1. BaCo₂P₄ in #139, Fe at the Co position (FeCo), sublattice concentration 1/8: DFT (r2SCAN) ΔE_sub 0.43 eV
2. Ca₃SiO in #74, Cr at the Ca position (CrCa) (11-fold site), sublattice concentration 1/18: hybrid DFT (HSE06) ΔE_sub 2.00 eV
3. Au in Fm-3m, W substituting for Au, 1 in 27: vdW-DF-cx (remark: doubtful: it includes the strain energy of another functional's geometry) ΔE_sub 2.43 eV
4. AgBiCr₂O₈ in #82, Mo at the Cr position (MoCr) (site 1 of 2), sublattice concentration 1/8: hybrid DFT (HSE06) (remark: doubtful: it includes the strain energy of another functional's geometry) ΔE_sub -2.39 eV
5. tetragonal SrTiO₃ in #140, Mg at the Ti position (MgTi), sublattice concentration 1/8: GAM ΔE_sub 5.08 eV
6. SrMg₂Rh in #63, Ca at the Mg position (CaMg), sublattice concentration 1/16: SG4 (remark: doubtful: it includes the strain energy of another functional's geometry) ΔE_sub 0.31 eV
7. MgRh₄ZnGa₂ in #123, Hg at the Zn position (HgZn), sublattice concentration 1/4: r²SCAN+rVV10 (remark: doubtful: it includes the strain energy of another functional's geometry) ΔE_sub 1.83 eV
8. MgMoN₂ in #194, Ga at the Mg position (GaMg), sublattice concentration 1/8: rev-vdW-DF2 (remark: doubtful: it includes the strain energy of another functional's geometry) ΔE_sub 3.05 eV
9. Hf2Ti2CN3 in P4/mmm, Si substituting for C, 1 in 4: DFT-PBEsol ΔE_sub 3.55 eV
10. NbCoB₂ in #62, Rh at the Co position (RhCo), sublattice concentration 1/8: r²SCAN+rVV10 ΔE_sub 0.52 eV
11. MgScIrPt in #99, Cd at the Mg position (CdMg), sublattice concentration 1/8: hybrid DFT (HSE06) ΔE_sub 1.09 eV
12. Hf₄GaGeC₂ in #187, Zr at the Hf position (ZrHf) (site 2 of 2), sublattice concentration 1/16: PET-MAD-S 1.6 (machine-learned potential) ΔE_sub -0.04 eV
13. BaO2 in Cmce, F substituting for O (site 1 of 2), 1 in 16: r²SCAN+D3(BJ) ΔE_sub -2.08 eV
14. wurtzite-derived MgGeN₂, Pd at the Ge position (PdGe), sublattice concentration 1/8: DFT (LDA) (remark: doubtful: it includes the strain energy of another functional's geometry) ΔE_sub 5.60 eV
15. Pb7Se5Te2 in C2/m, Bi substituting for Pb (site 1 of 4), 1 in 21: hybrid DFT (HSE06) (remark: doubtful: it includes the strain energy of another functional's geometry) ΔE_sub 1.23 eV
16. NbSi4C5 in I-4m2, N substituting for C (site 2 of 3), 1 in 25: PET-OMat-S (machine-learned potential) ΔE_sub -1.25 eV